{"compound": "trigonal Ni2ZrHfP2", "space_group": "P-3m1", "method": "r²SCAN", "mass density [g/cm³]": 8.55, "energy of cohesion [eV atom⁻¹]": 5.89, "Fermi-level density of states [per eV per atom]": 0.54}
{"compound": "U3Pt2AuGa3", "space_group": "P-62m", "method": "r²SCAN", "mass density [g/cm³]": 13.74, "energy relative to competing phases [meV/atom]": 15, "energy of cohesion [eV atom⁻¹]": 5.12, "Fermi-level density of states [per eV per atom]": 0.64}
{"compound": "monoclinic Ra2SiO4", "space_group": "C2/m", "method": "r²SCAN", "mass density [g/cm³]": 7.37, "energy of cohesion [eV atom⁻¹]": 5.80}
{"compound": "orthorhombic yttrium monosilicide", "space_group": "Pnma", "method": "r²SCAN", "mass density [g/cm³]": 4.48, "energy relative to competing phases [meV/atom]": -78, "energy of cohesion [eV atom⁻¹]": 5.30, "Fermi-level density of states [per eV per atom]": 0.45, "experiment": "YSi (BCr type, Cmcm): density 4.54 g/cm³"}